{"compound": "an 8-layer stack of MoS2 in AbA BcB CaC AbA BcB CaC AbA BcB stacking", "system": "sites lettered from the bottom, anions in capitals", "method": "DFT-LDA", "remark": "not checked against measurements", "spacing between the facing atomic planes of layers 7 and 8 (from the bottom) [Å]": 2.894}
{"compound": "rhombohedrally stacked 8-layer WS₂ with the layer sequence AbA BcB CaC AbA BcB CaC AbA BcB", "system": "atomic planes listed from the bottom, A/B/C for anions and a/b/c for cations", "method": "optB86b-vdW", "remark": "not checked against measurements", "spacing between the facing atomic planes of layers 7 and 8 (from the bottom) [Å]": 3.068}